{"formula": "Ti₆Cr₂C₃N₅", "sg": "P1", "case": "neutral missing C atom (VC) (site 2 of 3), 32 atoms/cell", "xc": "DFT-PBEsol", "density of states within about 0.4 eV of the Fermi level [states/eV per atom]": 0.429, "spin polarisation near the Fermi level [%]": -0.08, "net spin moment of the cell [μB]": 5.345, "largest spin moment on one atom [μB]": 1.755}
{"formula": "yttrium silver sulfide (YAgS₂)", "sg": "P-42₁m", "case": "(001) facet, d_slab = 16.3 Å", "xc": "r2SCAN+SOC", "electron affinity [eV]": 3.42}
{"formula": "Co₅Pt₂ intermetallic", "sg": "C2/m", "xc": "DFT-PBEsol", "remark": "without LO-TO splitting", "highest zone-center phonon [cm⁻¹]": 245}
{"formula": "LaRh₂Zn₅ intermetallic", "sg": "Immm", "case": "(010) facet, d_slab = 7.5 Å", "xc": "DFT-r2SCAN", "density of states within about 0.2 eV of the Fermi level [states/eV per atom]": 0.462}
{"formula": "Mg₁₄InBi intermetallic", "sg": "P-6m2", "case": "neutral He interstitial (Heᵢ), 48 atoms/cell", "xc": "r2SCAN+SOC", "density of states within about 0.4 eV of the Fermi level [states/eV per atom]": 0.379}
{"formula": "(11-20) LaSnSbO₆ surface", "sg": "P312", "case": "d_slab = 10.7 Å", "xc": "vdW-DF3-opt2", "ionization energy [eV]": 7.12}
{"formula": "Cs2AgAs", "sg": "Cmcm", "case": "neutral Ag vacancy, 32-atom cell, from the pure elements", "xc": "PET-OMat-S (machine-learned potential)", "formation energy [eV]": 0.97}
{"formula": "MgTi5Ni6", "sg": "C2/m", "case": "Ta substituting for Ti (site 2 of 3), 1 in 10", "xc": "DFT-PBEsol", "substitution energy [eV]": 0.60}
{"formula": "NbSi₇C₈", "sg": "P-4m2", "case": "neutral missing Si atom (VSi) (site 3 of 3), 64 atoms/cell", "xc": "DFT-PBEsol", "density of states within about 0.4 eV of the Fermi level [states/eV per atom]": 0.128}
{"formula": "HfTi₆Sn₄ intermetallic", "sg": "R-3m", "xc": "DFT-PBEsol", "volume [Å³ per atom]": 18.6}
{"formula": "(100) Ag₂H₂F₅ surface", "sg": "Immm", "case": "d_slab = 5.3 Å", "xc": "DFT-r2SCAN", "density of states within about 0.2 eV of the Fermi level [states/eV per atom]": 0.500}
{"formula": "FeSi2", "sg": "Cmce", "xc": "DFT-HSE06", "remark": "doubtful: it includes the strain energy of another functional's geometry", "formation energy [eV per atom]": -0.07, "observed": "formation enthalpy -81.17 kJ/mol"}
{"formula": "SrNi2As2O8", "sg": "R-3", "case": "N substituting for O (4-fold site), 1 in 32", "xc": "DFT-PBEsol", "remark": "doubtful", "calculated widest gap near the Fermi level [eV]": 0.867}
{"formula": "cobalt nickel phosphide (Co₃NiP₄)", "sg": "Pm", "case": "neutral missing Ni atom (VNi), 32 atoms/cell", "xc": "HISS", "density of states within about 0.4 eV of the Fermi level [states/eV per atom]": 0.285}
{"formula": "magnesium nitride (Mg₃N₂)", "sg": "P6₃/mmc", "case": "S atom occupying a N lattice site (SN) (5-fold site), substitution level 1/28", "xc": "PET-OMat-S+D3(BJ) (machine-learned potential)", "substitution energy [eV]": 0.61}
{"formula": "hafnium palladium silicide (Hf₂PdSi₂)", "sg": "Immm", "xc": "r2SCAN+SOC", "density of states within about 0.2 eV of the Fermi level [states/eV per atom]": 0.492}
{"formula": "A15 Cr₃Si", "case": "Co atom occupying a Cr lattice site (CoCr), substitution level 1/24", "xc": "DFT-PBEsol", "density of states within about 0.4 eV of the Fermi level [states/eV per atom]": 0.772}
{"formula": "Ti₂Ga₅ intermetallic", "sg": "P4/mbm", "case": "(100) facet, d_slab = 13.6 Å", "xc": "DFT-HSE06", "density of states within about 0.2 eV of the Fermi level [states/eV per atom]": 0.526}
{"formula": "LaVO4", "sg": "P4/nbm", "case": "(100) surface, 8.6 Å film", "xc": "HISS", "ionization energy [eV]": 8.65}
{"formula": "YSc3Al4N8", "sg": "Cm", "case": "neutral O interstitial, 48-atom cell, from the pure elements", "xc": "DFT-r2SCAN", "formation energy [eV]": -0.75}
{"formula": "La6AlBi", "sg": "P4/mmm", "case": "neutral La vacancy (next to 2 Al, 2 Bi and 8 La), 32-atom cell, from the pure elements", "xc": "DFT-PBEsol", "formation energy [eV]": 1.15}
{"formula": "ordered Sn₀.₅Ge₀.₅In₂Se₄", "sg": "R3m", "case": "neutral missing Se atom (VSe) (next to 3 In and 1 Sn), pure-element reservoirs, 28-atom supercell", "xc": "r2SCAN+D3(BJ)", "remark": "doubtful: it includes the strain energy of another functional's geometry", "formation energy [eV]": 0.80}
{"formula": "TaGeTe4", "case": "Bi substituting for Ge in a sheet, 1 in 6", "xc": "PET-MAD-S 1.6 (machine-learned potential)", "substitution energy [eV]": 0.77}
{"formula": "IrRuRh₄Ni₂Al₈", "sg": "Imm2", "xc": "SOGGA", "density of states within about 0.4 eV of the Fermi level [states/eV per atom]": 0.379}